First-principles data

rev-vdW-DF2//r2SCAN+rVV10 predicts that the etch step (*O)SiF3 + CH3F(g) → *OCH3 + SiF4(g) (CH3F breaking the last Si-O back bond; once the site has reacted with 2 HF) on (101) surface of α-cristobalite SiO<sub>2</sub> with a single-silanol density of 4.9 nm⁻² (simulation box with 1.63 nm² in-plane area) (remark: r2SCAN+rVV10 missed its lab check on barriers; a higher saddle may lie on the way; the saddle covers only a later part of the step; the saddle covers only part of the step) has a reverse activation barrier with respect to the adsorbed final state of 2.41 eV.

hybrid DFT (HSE06) gives near-interface V_N, Si<sub>3</sub>N<sub>4</sub> on the polar faces of GaN (1.2 Å into the amorphous Si3N4 from interface 1, the Ga face, (0001), of GaN against Si3N4, total charge +2, reaction: H in the N vacancy → the vacancy + H on a nearby anion) (remark: one path at one site in one model; a higher saddle may be missing; more than one step, with one saddle converged; the products have a lower arrangement; not checked against measurements) a reverse activation energy of 2.43 eV.

rev-vdW-DF2//r2SCAN+rVV10 predicts that the etch step *GaF2 + HF(g) → *GaF2-F + H (on 1 O) (HF splitting its H-F bond; once the site has reacted with 2 HF) on bare amorphous InGaZnO4 (1.16 nm² cell) (remark: not checked against measurements; a lower path may exist; a surface atom is also pulled from its site; one patch of a glass that a learned potential made; other bonds change too; the product isn't quite the equation's) has a reverse activation energy of 0.56 eV.

RPBE//r2SCAN+rVV10 predicts that the reaction SiMe3(NMe2) → SiMe3* + NMe2* (dissociative adsorption) on bare Au(111) (1.16 nm² cell) (remark: r2SCAN+rVV10 missed its lab check on barriers; a structure isn't fully relaxed) has a reverse activation energy of 0.61 eV.